[PBE] orthorhombic AlGa2P3 in Cmc21, no. 36: length of lattice vector a = 11.65 angstrom, cell parameter along the b axis = 6.723 angstrom, c = 6.391 angstrom, mass density = 3.442 g/cc, average nearest-neighbour interatomic distance = 2.379 angstrom, minimum distance between any two atoms = 2.377 angstrom
[PBEsol] PtInGa in F-43m: length of lattice vector a = 6.162 angstrom
[r2SCAN+D3(BJ)] triclinic BiSbSeTe2 in P-1, no. 2: length of lattice vector a = 4.244 angstrom, cell parameter along the b axis = 7.369 angstrom, c = 10.57 angstrom
[PBE] orthorhombic TaAlB4 in Pmmm, no. 47, Si dopant on an Al site (SiAl), 1 out of 4: length of lattice vector a = 3.037 angstrom, cell parameter along the b axis = 3.325 angstrom, c = 5.342 angstrom, average nearest-neighbor distance at the 12-coordinate dopant site = 2.435 angstrom, relative change in mean atomic volume = 1.363 %
[PBEsol] cubic Cs2InTlH6 in Fm-3m, no. 225, Sn dopant on a Tl site (SnTl), 1 out of 4 (remark: doubtful: the k-mesh, or the interpolation on it, may be too coarse): length of lattice vector a = 8.972 angstrom, average nearest-neighbor distance at the 6-coordinate dopant site = 2.293 angstrom, relative change in mean atomic volume = 4.108 %
[PBEsol] C15 ZrFe2 in Fd-3m, Co substituting for Fe, 1 in 16: length of lattice vector a = 6.915 angstrom, average nearest-neighbor distance at the 6-coordinate dopant site = 2.451 angstrom, relative change in mean atomic volume = -0.235 %
[rev-vdW-DF2] monoclinic ordered MoSe0.25Te1.75 in Pm, no. 6, Al dopant on a Mo site (AlMo) (site 2 of 4), 12.5% Al-doped: length of lattice vector a = 6.071 angstrom, cell parameter along the b axis = 3.489 angstrom, c = 14.11 angstrom, average nearest-neighbor distance at the 6-coordinate dopant site = 2.864 angstrom, relative change in mean atomic volume = 0.492 %
[PBEsol] rhombohedral ordered Sn0.5Ge0.5Te in R3m, no. 160, C dopant on a Ge site (CGe) (site 1 of 2), 1 out of 8: length of lattice vector a = 4.274 angstrom, c = 42.83 angstrom, average nearest-neighbor distance at the 6-coordinate dopant site = 2.874 angstrom, relative change in mean atomic volume = -1.465 %